{"compound": "CrSn(BO₃)₂", "space_group": "P-1", "method": "r²SCAN+U shifted to the HSE06 gap", "static refractive index n(0)": 1.82, "high-frequency dielectric constant ε_∞": 3.32, "refractive index n (λ = 589 nm)": 1.86, "optical anisotropy Δn in the long-wavelength limit": 0.094, "birefringence at 589 nm": 0.109, "ν_d": 30}
{"compound": "KEuHgSb", "space_group": "F-43m", "method": "r²SCAN+rVV10 shifted to the HSE06 gap", "static refractive index n(0)": 3.79, "high-frequency dielectric constant ε_∞": 14.4, "refractive index n (λ = 589 nm)": 3.89, "direct optical absorption onset E_onset at 1 μm⁻¹ [eV]": 1.37, "calculated excess of the optical onset over the energy gap [eV]": 0.28, "direct optical absorption onset E_onset at 10 μm⁻¹ [eV]": 1.39}
{"compound": "La₄PtN₂Te₂", "space_group": "C2/m", "method": "r²SCAN+rVV10 shifted to the HSE06 gap", "static refractive index n(0)": 3.16, "high-frequency dielectric constant ε_∞": 9.98, "refractive index n (λ = 589 nm)": 3.60, "optical anisotropy Δn in the long-wavelength limit": 0.243, "birefringence at 589 nm": 0.448, "direct optical absorption onset E_onset at 1 μm⁻¹ [eV]": 1.36}
{"compound": "SrCl2·6H2O", "space_group": "P321", "method": "r²SCAN+rVV10 shifted to the HSE06 gap", "static refractive index n(0)": 1.55, "high-frequency dielectric constant ε_∞": 2.39, "refractive index n (λ = 589 nm)": 1.56, "optical anisotropy Δn in the long-wavelength limit": 0.049, "birefringence at 589 nm": 0.050, "ν_d": 61, "measured": "refractive index 1.5364 (at 589 nm)"}
{"compound": "La₂FeAlO₆", "space_group": "R-3", "method": "r²SCAN+U shifted to the HSE06 gap", "static refractive index n(0)": 2.12, "high-frequency dielectric constant ε_∞": 4.47, "refractive index n (λ = 589 nm)": 2.17, "optical anisotropy Δn in the long-wavelength limit": 0.040, "birefringence at 589 nm": 0.043, "ν_d": 28}
{"compound": "Na₃Y₂PuS₆", "space_group": "C2/m", "method": "r²SCAN shifted to the HSE06 gap", "static refractive index n(0)": 2.13, "high-frequency dielectric constant ε_∞": 4.52, "refractive index n (λ = 589 nm)": 2.20, "optical anisotropy Δn in the long-wavelength limit": 0.137, "birefringence at 589 nm": 0.169, "direct optical absorption onset E_onset at 1 μm⁻¹ [eV]": 2.96}
{"compound": "Tl₄CaU₃O₁₂", "space_group": "Im-3m", "method": "r²SCAN shifted to the HSE06 gap", "static refractive index n(0)": 2.26, "high-frequency dielectric constant ε_∞": 5.12, "refractive index n (λ = 589 nm)": 2.35, "ν_d": 18, "direct optical absorption onset E_onset at 1 μm⁻¹ [eV]": 3.42, "calculated excess of the optical onset over the energy gap [eV]": 0.34}
{"compound": "Li₆GeI₈", "space_group": "Fm-3m", "method": "r²SCAN+rVV10 shifted to the HSE06 gap", "static refractive index n(0)": 2.19, "high-frequency dielectric constant ε_∞": 4.80, "refractive index n (λ = 589 nm)": 2.30, "ν_d": 14, "direct optical absorption onset E_onset at 1 μm⁻¹ [eV]": 3.64, "calculated excess of the optical onset over the energy gap [eV]": 0.33}
{"compound": "Na₄BeH₆", "space_group": "Cc", "method": "r²SCAN shifted to the HSE06 gap", "static refractive index n(0)": 1.57, "high-frequency dielectric constant ε_∞": 2.46, "refractive index n (λ = 589 nm)": 1.60, "optical anisotropy Δn in the long-wavelength limit": 0.007, "birefringence at 589 nm": 0.007, "ν_d": 23}
{"compound": "LaPtF₇", "space_group": "P2₁/c", "method": "r²SCAN shifted to the HSE06 gap", "static refractive index n(0)": 1.61, "high-frequency dielectric constant ε_∞": 2.58, "refractive index n (λ = 589 nm)": 1.62, "optical anisotropy Δn in the long-wavelength limit": 0.016, "birefringence at 589 nm": 0.017, "ν_d": 48}
{"compound": "Tl3NdAc2Te6", "space_group": "C2/m", "method": "r²SCAN+rVV10 shifted to the HSE06 gap", "static refractive index n(0)": 2.88, "high-frequency dielectric constant ε_∞": 8.27, "refractive index n (λ = 589 nm)": 3.31, "optical anisotropy Δn in the long-wavelength limit": 0.003, "birefringence at 589 nm": 0.022, "direct optical absorption onset E_onset at 1 μm⁻¹ [eV]": 2.38}
{"compound": "PdCrSnO₆", "space_group": "P4₂nm", "method": "r²SCAN shifted to the HSE06 gap", "static refractive index n(0)": 2.69, "high-frequency dielectric constant ε_∞": 7.23, "refractive index n (λ = 589 nm)": 3.11, "optical anisotropy Δn in the long-wavelength limit": 0.149, "birefringence at 589 nm": 0.302, "direct optical absorption onset E_onset at 1 μm⁻¹ [eV]": 2.33}
{"compound": "NaLiTcO₄", "space_group": "Cmcm", "method": "r²SCAN shifted to the HSE06 gap", "static refractive index n(0)": 1.91, "high-frequency dielectric constant ε_∞": 3.64, "refractive index n (λ = 589 nm)": 1.96, "optical anisotropy Δn in the long-wavelength limit": 0.132, "birefringence at 589 nm": 0.134, "direct optical absorption onset E_onset at 1 μm⁻¹ [eV]": 2.57}
{"compound": "CeFeF₆", "space_group": "Fm-3m", "method": "r²SCAN+U shifted to the HSE06 gap", "static refractive index n(0)": 1.40, "high-frequency dielectric constant ε_∞": 1.96, "refractive index n (λ = 589 nm)": 1.41, "direct optical absorption onset E_onset at 1 μm⁻¹ [eV]": 7.23, "calculated excess of the optical onset over the energy gap [eV]": 5.12, "direct optical absorption onset E_onset at 10 μm⁻¹ [eV]": 7.49}
{"compound": "Mn₃TiP₆Te₂O₂₄", "space_group": "R3", "method": "r²SCAN+U shifted to the HSE06 gap", "static refractive index n(0)": 1.83, "high-frequency dielectric constant ε_∞": 3.35, "refractive index n (λ = 589 nm)": 1.89, "optical anisotropy Δn in the long-wavelength limit": 0.069, "birefringence at 589 nm": 0.088, "ν_d": 14}
{"compound": "VF₄", "space_group": "C2/c", "method": "r²SCAN+U+rVV10 shifted to the HSE06 gap", "static refractive index n(0)": 1.65, "high-frequency dielectric constant ε_∞": 2.71, "refractive index n (λ = 589 nm)": 1.67, "optical anisotropy Δn in the long-wavelength limit": 0.163, "birefringence at 589 nm": 0.175, "ν_d": 31}